Computed values

Crystal & Space group & Case & Functional & Remark & Result \\
\hline
Sb$_2$Te$_3$ & - & two-dimensional (2D) nanosheet, isotropic in-plane strain of +1% & PBE & - & ionization energy 5.1 eV \\
LaScB$_4$C$_4$ & P4/m, No. 83 & - & MACE-MPA-0 (machine-learned potential) & - & volume 10 Å³/atom \\
Re$_2$Al & I4/mmm, No. 139 & - & PBEsol & - & volume 14 Å³/atom \\
Cu$_6$FeGeS$_8$ & F$\bar{4}$3m, No. 216 & -0.8% isotropic strain within the (001) plane & PET-OMat-S (machine-learned potential) & - & volume 18 Å³/atom \\
BiInSb$_2$Te$_6$ & R3m, No. 160 & - & rev-vdW-DF2 & - & energy of formation -0.2 eV/atom \\
Y$_2$Te$_2$S & - & two-dimensional (2D) nanosheet, fixed Bi$_2$Te$_2$S cell & PBE+rVV10L & - & ionization energy 5.9 eV \\
Cu & - & -3% isotropic strain within the (110) plane & EAM (force field) & - & energy relative to the unstrained cell 17.85 meV/atom; mean in-plane stress, positive in tension -8.151 GPa \\
GeSi$_3$O$_8$ & C2/m, No. 12 & -0.75% isotropic strain within the (100) plane & LDA & - & hole mass (harmonic mean over directions) 1.293 m_e \\
Mn$_3$Co$_6$Ga$_2$Sn & P$\bar{3}$m1, No. 164 & - & PBEsol & - & lattice constant a 4.044 Å; lattice constant c 9.944 Å; density 9.157 g/cm³; mean distance to the nearest neighbour 2.428 Å; shortest distance from Mn to its first shell of neighbours 2.409 Å; longest distance from Mn to its first shell of neighbours 2.911 Å \\
ZrTiTa2Si4 & Pmm2 & - & PET-OMat-S (machine-learned potential) & - & energy of formation -0.4 eV/atom \\
PbSe & - & two-dimensional (2D) nanosheet & LDA & - & mean electron mass 0.10 m_e \\
Cu3TeS3Cl & R3m & - & mBJ & doubtful & hole mass (harmonic mean over directions) 1.121 m_e \\
MgZn & P$\bar{6}$m2, No. 187 & -0.75% isotropic strain within the (0001) plane & PET-MAD-S 1.6 (machine-learned potential) & - & lowest optical phonon at the zone centre (negative if imaginary) 141.1 cm⁻¹ \\
K$_3$MnPb$_4$ & Pmmn, No. 59 & - & PBE & - & volume 40 Å³/atom \\
Cu3BrI2 & Cc & - & PET-MAD-S 1.6 (machine-learned potential) & - & bulk modulus 48 GPa \\
Al$_3$P$_2$As & P3m1, No. 156 & - & GW (G₀W₀@PBE) & - & computed smallest direct gap 3.042 eV \\
Ba2BiTaO6 & R-3 & - & r2SCAN & doubtful: the cell is unstable against strain in DFT & elastic constant C11 111.4 GPa; elastic constant C12 218.8 GPa; elastic constant C13 95.37 GPa; elastic constant C33 191.1 GPa; elastic constant C44 -53.06 GPa \\
Li2ZrMoO4 & P-6m2 & +1.5% biaxial strain in the (0001) plane & PBEsol & - & volume 10 Å³/atom \\
TaSe$_2$ & - & two-dimensional (2D) nanosheet & PBE & - & lattice constant a 3.500 Å; mean distance to the nearest neighbour 2.611 Å; height between the outermost atoms 3.308 Å \\
Mg$_3$B$_2$O$_6$ & Pnnm, No. 58 & -1.5% isotropic strain within the (010) plane & PBEsol & - & longest distance from B to its first shell of neighbours 1.394 Å; strain normal to the (010) plane 0.924 % \\
Ba$_4$GeBr$_4$ & P$\bar{4}$3m, No. 215 & - & PBEsol & - & shear modulus (Hill average) 2.44 GPa; Young's modulus (Hill average) 7.06 GPa; elastic constant C11 27.77 GPa; elastic constant C12 18.62 GPa; elastic constant C44 1.56 GPa \\
Ge$_5$Si$_3$ & R3m, No. 160 & - & GFN1-xTB (tight binding) & - & volume 23 Å³/atom \\
In$_4$P$_3$As & Cm, No. 8 & - & PBEsol & - & energy of formation -0.2 eV/atom \\
AlB7P8 & Pmm2 & - & PET-MAD-S 1.6+D3(BJ) (machine-learned potential) & - & lowest optical phonon at the zone centre (negative if imaginary) -153.3 cm⁻¹ \\